DFT results

We ran r²SCAN on the largely disordered CuZr–amorphous ZrO2 interface, interfacial oxygen 4.5 nm⁻² (remark: a learned potential made the glass; this method failed its lab check) and found that its EWF is 3.511 eV.
When crystalline Mo3V on amorphous Al2O3 with 4.5 O/nm² between them is calculated with r²SCAN (remark: a learned potential made the glass; this method failed its lab check), the EWF is 4.209 eV.
When the crystalline MoTiC2–amorphous HfO2 interface, interfacial oxygen 2 nm⁻² is calculated with r²SCAN (remark: a learned potential made the glass; this method failed its lab check), the EWF is 5.257 eV.
We ran r²SCAN on crystalline TaZrC2 on amorphous HfO2 with 2 O/nm² between them (remark: a learned potential made the glass; this method failed its lab check) and found that its EWF is 4.959 eV.
When the AlHf–amorphous HfO2 interface is calculated with r²SCAN (remark: a learned potential made the glass; this method failed a lab check: effective work function on HfO₂), the EWF is 3.559 eV.
When the crystalline AlTi–amorphous ZrO2 interface, interfacial oxygen 4.5 nm⁻² is calculated with r²SCAN (remark: a learned potential made the glass; this method failed its lab check), the EWF is 3.784 eV.
We ran r²SCAN on the crystalline Hf3YC4–amorphous ZrO2 interface, interfacial oxygen 2 nm⁻² (remark: a learned potential made the glass; this method failed its lab check) and found that its EWF is 3.592 eV.
When crystalline Ti3Ir on amorphous ZrO2 with 7 O/nm² between them is calculated with r²SCAN (remark: a learned potential made the glass; this method failed its lab check), the EWF is 3.779 eV.
We ran r²SCAN on the largely disordered AlIr–amorphous ZrO2 interface, interfacial oxygen 2 nm⁻² (remark: a learned potential made the glass; this method failed its lab check) and found that its EWF is 4.355 eV.
We ran r²SCAN on the PbSc–amorphous HfSiO4 interface (remark: a learned potential made the glass; this method failed a lab check: effective work function on HfO₂) and found that its EWF is 3.799 eV.
We ran r²SCAN on ReRh on amorphous SiO2 (remark: a learned potential made the glass) and found that its EWF is 4.347 eV, its vacuum work function of the separated metal slab is 4.516 eV and its unrelaxed interfacial separation energy per unit area is 0.697 J m⁻².
We ran r²SCAN on the largely disordered LuNb–amorphous HfO2 interface, interfacial oxygen 2 nm⁻² (remark: a learned potential made the glass; this method failed its lab check) and found that its EWF is 3.441 eV.
When the Ta3Co–amorphous HfO2 interface is calculated with r²SCAN (remark: a learned potential made the glass; this method failed a lab check: effective work function on HfO₂), the EWF is 3.773 eV.
When the largely disordered CdIr–amorphous Al2O3 interface, interfacial oxygen 4.5 nm⁻² is calculated with r²SCAN (remark: a learned potential made the glass; this method failed its lab check), the EWF is 5.133 eV.
We ran r²SCAN on crystalline Re3Hf on amorphous Al2O3 with 7 O/nm² between them (remark: a learned potential made the glass; this method failed its lab check) and found that its EWF is 4.565 eV.
When the Nb3Be–amorphous HfO2 interface is calculated with r²SCAN (remark: a learned potential made the glass; this method failed a lab check: effective work function on HfO₂), the EWF is 3.663 eV.